DFT results

hydroxylated monoclinic-phase HfO2 (-111), OH site density 2.3 per nm² terminal plus 2.3 per nm² bridging, reaction O-H* + Ta(NMe2)5 → O-Ta(NMe2)4* + HNMe2 (first ligand exchange), 1.31 nm² cell | r²SCAN+rVV10 | Ta-O bond length of the newly formed bond in the product 2.06 Å
amorphous Ta2O5 with 4.7×10¹⁴ OH/cm², reaction OH* + BuPO3H2 → O2P(OH)Bu* + H2O (BuPO3H2 = butylphosphonic acid), 1.27 nm² cell | r²SCAN+rVV10 (remark: one patch of a glass that a learned potential made; the slab has a lower form) | length of the new Ta-O bond in the product 2.13 Å